First-principles data

[r2SCAN] Li2PtSn (F-43m): mean atomic volume = 15.7 Å^3/atom